Computed values

Calculations on perovskite BaZrO3 with 2 Er for Zr and 1 O vacancy in 8 formula units (lowest arrangement found, stress-free, space group Pmm2) with r2SCAN+rVV10 (remark: not checked against measurements) yield an effective coordination number (ECoN) of Zr of 6, a largest zirconium shift from the ideal position of 0.04 Å, a mean erbium–ligand distance of 2.140 Å, a shortest nearest-neighbour bond length at Er sites of 2.033 Å, an effective coordination number (ECoN) of Er of 4.9 and a largest erbium shift from the ideal position of 0.09 Å.

With r2SCAN, we obtain for the (100) surface plane of strontium oxide (SrO) (Fm$\bar{3}$m, cubic) (slab thickness 15.5 Å, 1×1 surface unit cell, geometry optimized, interplanar distance at the cut 2.58 Å, mixed Sr/O termination on both faces) (remark: may be a surface state) an energy to raise an electron from the highest filled state to the vacuum level of 3.75 eV.

Calculations on interstitial N in wurtzite ZnO (P63mc) (charge +1, 2 unpaired electrons) with PBEsol (remark: from a small supercell, whose images affect the defect strongly) yield an on-site spring constant k$_{min}$ of nitrogen in the most compliant direction of 1.8 eV/Å², an on-site force constant of N along the intermediate principal axis of 10.7 eV/Å² and a N self-force constant along the stiffest principal axis of 54.4 eV/Å².

Calculations on antisite phosphorus on the indium sublattice neighboring nitrogen on the phosphorus site in cubic indium phosphide (F$\bar{4}$3m, cubic) (charge +1, spin 1/2, about C3v symmetry, nucleus: P with 4 In at 2.55 to 2.56 Å, 3.71 Å from the atom with the most spin, mean of 3 alike) with PBEsol on HSE06 geometries (remark: this charge is never the stable one) yield a spin density integrated over the atom's Voronoi cell of 0.028 electrons.

Calculations on Sr,W-codoped polar orthorhombic ZrO$_{2}$ (Pca2₁) with 3.12% Sr and 3.12% W on the cation sites (relaxed lattice parameters and positions (zero stress), one Zr$_{30}$SrWO$_{64}$ SQS, no configurational averaging) with HSE06 on r2SCAN+rVV10 geometries (remark: not checked against measurements) yield a theoretical bandgap energy (counting any defect levels) of 3.93 eV.

Calculations on an O vacancy near the interface of SiO2 on 4H-SiC(1-100) (0.4 Å into the amorphous SiO2 from interface 1, at a site bonded to 2 Si) with r2SCAN (remark: one site in one model; one charge is only metastable; the same calculation in HSE06 missed its lab check) yield a thermodynamic transition level ε(+1/0) relative to the 4H-SiC valence band maximum of -0.20 eV.

Calculations on an O atom (bonded to 2 In and 2 Ga; to 2 In and 1 Ga without the defect; 3.58 Å from the defect) at interstitial H (charge -1; as a hydroxyl; nearest metals Ga at 2.4 Å, Ga at 2.5 Å, Ga at 2.7 Å, Ga at 2.8 Å and In at 3.2 Å) in amorphous In-Ga-O with In:Ga = 1:2 with LAK on r2SCAN geometries (remark: such values missed their lab check; a learned potential made the glass; it may ionize in a larger cell; metals trap two of the electrons, and in HSE06 such forms are almost never as stable as charge +1) yield a ¹⁷O quadrupolar coupling constant C_Q of -3.27 MHz.

With ωB97M-V/SMD//B3LYP-D4, we obtain for the aqueous cleavage of the Si-H bond of SiH3-H by OH⁻ with N(CH3)4⁺ (3 further explicit waters, etchant at 1 mol/L, its parts already together, associative path) (remark: this method missed its lab check) an E$_{el}$(reactant complex) − E$_{el}$(separated reactants) of -13.6 kJ mol⁻¹, an electronic energy of the first transition state (Si-O bond formation) relative to the separated reactants of -4.7 kJ mol⁻¹, a relative electronic energy of the first intermediate (adduct, separated reactants = 0) of -24.2 kJ mol⁻¹, an electronic energy ΔE of intermediate 2 (after bond scission, with a new group bound to the centre) referenced to the free reactants of -4.1 kJ mol⁻¹, an electronic energy of the hydrogen-transfer transition state (TS3) referenced to the infinitely separated reactants of -0.5 kJ mol⁻¹ and an electronic energy of the exit-channel complex relative to the separated-reactant asymptote of -95.0 kJ mol⁻¹.

Calculations on the exchange reaction RuCl4(g) + Al(C2H5)3(g) → Ru(C2H5)Cl3(g) + Al(C2H5)2Cl(g) with ωB97X-D3(BJ) (remark: a ground state's spin is unsure) yield a newly formed Ru–C bond distance in product 1 of 1.98 Å, a BO_Mayer(Ru–C) of the new bond in product 1 of 1.07 and a Hirshfeld atomic charge of ruthenium in product 1 of 0.50 e.

Calculations on an ordered monolayer of the carboxylic acid C11H5F17O2 (R-COOH → RCOO* + ½ H2, R = 1H,1H,2H,2H-perfluorodecyl) on bare Co(0001) (2.72 molecules per nm², 1 per cell) with optB88-vdW on rev-vdW-DF2 geometries (remark: not checked against measurements; noisy by about 0.05 eV) yield a surface work function prior to functionalisation of 5.23 eV.

Calculations on a wurtzite-structured Zn$_{0.67}$Mg$_{0.33}$O(0001) thin film with molybdenum-terminated MoN(0001) top and bottom electrodes shorted together (8 cation planes thick, ordered alloy with zigzag chains of the rarer cation, NiAs-type MoN strained to fit the film, single domain, planes counted from the interface that the polarization points away from) with r2SCAN+rVV10 (remark: not checked against measurements; an interface reacted) yield an avg. cation Bader charge, cation plane no. 1 of 1.03 e, an avg. cation Bader charge, cation plane no. 2 of 1.40 e, an avg. cation Bader charge, cation plane no. 3 of 1.40 e, an avg. cation Bader charge, cation plane no. 4 of 1.40 e, an avg. cation Bader charge, cation plane no. 5 of 1.40 e and an avg. cation Bader charge, cation plane no. 6 of 1.40 e.

With PBEsol, we obtain for the band of the rock of NH2 bonded to Si (2 modes per cell) at the reacting site after the step N-H* + SiMe3(NMe2) → N-SiMe3* + HNMe2 on Si(100)-(2×1) with coadsorbed NH$_{2}$ and H (one pair per dimer, all NH$_{2}$ along one edge of the dimer row) (cell area 1.2 nm²) (remark: not checked against measurements; the product may have lower forms) an absolute IR intensity A per cell (E-field perpendicular to the surface) of 0.4 km/mol.